NiAl (nickel monoaluminide) in Pm-3m, #221, Ag diffusion by exchange with a vacancy, on Ni's site, paired with a vacancy of Ni / r2SCAN meta-GGA (remark: this method missed its lab check; an upper bound) / activation energy of diffusion at a fixed vacancy concentration 2.71 eV